crystal & symmetry & case & method & result \\
\hline
W$_3$Gd$_2$Ba$_6$O$_{18}$ & R$\bar{3}$ & temperature: 300 & HSE06 & HSE06-BTE ratio of four-phonon to total scattering for heat-conducting modes at room temperature 21.4 %; MFP below which phonons contribute 50% of κ$_{lat}$ at room temperature (HSE06, BTE) 1.7 nm \\
Cr$_4$CoMgO$_8$ & F$\bar{4}$3m & temperature: 300 & HSE06 & HSE06-BTE ratio of four-phonon to total scattering for heat-conducting modes at room temperature 3.0 %; MFP below which phonons contribute 50% of κ$_{lat}$ at room temperature (HSE06, BTE) 256.2 nm \\
V$_3$NbO$_8$ & Cm & temperature: 300 & HSE06 & HSE06-BTE ratio of four-phonon to total scattering for heat-conducting modes at room temperature 6.9 %; MFP below which phonons contribute 50% of κ$_{lat}$ at room temperature (HSE06, BTE) 34.8 nm \\
CrVO$_4$H$_2$ & C2/m & temperature: 300 & HSE06+D3 & HSE06-BTE ratio of four-phonon to total scattering for heat-conducting modes at room temperature 5.8 %; MFP below which phonons contribute 50% of κ$_{lat}$ at room temperature (HSE06, BTE) 113.8 nm \\
Ni$_6$SiO$_8$ & Fm$\bar{3}$m & temperature: 300 & HSE06 & HSE06-BTE ratio of four-phonon to total scattering for heat-conducting modes at room temperature 3.8 %; MFP below which phonons contribute 50% of κ$_{lat}$ at room temperature (HSE06, BTE) 92.5 nm; HSE06 gain in phonon thermal conductivity at room temperature on removing isotope scattering 1.6 % \\
yttrium tungstate & C2/c & temperature: 300 & HSE06 & HSE06-BTE ratio of four-phonon to total scattering for heat-conducting modes at room temperature 6.4 %; MFP below which phonons contribute 50% of κ$_{lat}$ at room temperature (HSE06, BTE) 15.3 nm \\
CoSr$_2$O$_2$I$_2$ & I4/mmm & temperature: 300 & HSE06+D3 & HSE06-BTE ratio of four-phonon to total scattering for heat-conducting modes at room temperature 12.8 %; MFP below which phonons contribute 50% of κ$_{lat}$ at room temperature (HSE06, BTE) 13.4 nm \\
CuCmO$_2$ & P6$_3$/mmc & temperature: 300, grain: 50 & HSE06 & HSE06-BTE ratio of four-phonon to total scattering for heat-conducting modes at room temperature 9.5 %; MFP below which phonons contribute 50% of κ$_{lat}$ at room temperature (HSE06, BTE) 154.5 nm; ratio of polycrystalline to single-crystal lattice thermal conductivity for 50 nm grains at room temperature in HSE06 34 % \\
Be$_4$B$_6$O$_{12}$S & I$\bar{4}$3m & temperature: 300 & HSE06 & HSE06-BTE ratio of four-phonon to total scattering for heat-conducting modes at room temperature 2.1 % \\
Gd$_2$SbO$_2$ & Cmce & temperature: 300 & HSE06 & HSE06-BTE ratio of four-phonon to total scattering for heat-conducting modes at room temperature 7.1 %; MFP below which phonons contribute 50% of κ$_{lat}$ at room temperature (HSE06, BTE) 15.8 nm \\
GeVB$_2$O$_6$ & R$\bar{3}$ & temperature: 300 & HSE06 & HSE06-BTE ratio of four-phonon to total scattering for heat-conducting modes at room temperature 2.2 %; MFP below which phonons contribute 50% of κ$_{lat}$ at room temperature (HSE06, BTE) 68.3 nm; HSE06 gain in phonon thermal conductivity at room temperature on removing isotope scattering 2.9 % \\
V$_4$Ta$_2$O$_9$ & P$\bar{3}$c1 & temperature: 300 & HSE06 & HSE06-BTE ratio of four-phonon to total scattering for heat-conducting modes at room temperature 4.0 %; MFP below which phonons contribute 50% of κ$_{lat}$ at room temperature (HSE06, BTE) 127.5 nm \\
VO2 & I4/m & temperature: 300 & HSE06 & HSE06-BTE ratio of four-phonon to total scattering for heat-conducting modes at room temperature 5.8 %; MFP below which phonons contribute 50% of κ$_{lat}$ at room temperature (HSE06, BTE) 69.2 nm \\
CoPbSiO$_4$ & P6$_3$ & temperature: 300 & HSE06 & HSE06-BTE ratio of four-phonon to total scattering for heat-conducting modes at room temperature 19.7 %; MFP below which phonons contribute 50% of κ$_{lat}$ at room temperature (HSE06, BTE) 19.1 nm \\
Pt$_2$PdMnO$_6$ & Cmmm & temperature: 300 & HSE06 & HSE06-BTE ratio of four-phonon to total scattering for heat-conducting modes at room temperature 8.3 %; MFP below which phonons contribute 50% of κ$_{lat}$ at room temperature (HSE06, BTE) 166.4 nm \\
VB$_2$O$_4$ & C2/c & temperature: 300, grain: 20 & HSE06 & HSE06-BTE ratio of four-phonon to total scattering for heat-conducting modes at room temperature 2.3 %; MFP below which phonons contribute 50% of κ$_{lat}$ at room temperature (HSE06, BTE) 77.4 nm \\
MnNiO$_2$ & R$\bar{3}$m & temperature: 300, grain: 20 & HSE06 & HSE06-BTE ratio of four-phonon to total scattering for heat-conducting modes at room temperature 8.6 %; MFP below which phonons contribute 50% of κ$_{lat}$ at room temperature (HSE06, BTE) 50.5 nm \\
gamma-nickel orthosilicate & - & temperature: 300 & HSE06 & HSE06-BTE ratio of four-phonon to total scattering for heat-conducting modes at room temperature 2.9 %; MFP below which phonons contribute 50% of κ$_{lat}$ at room temperature (HSE06, BTE) 115.4 nm; HSE06 gain in phonon thermal conductivity at room temperature on removing isotope scattering 2.5 % \\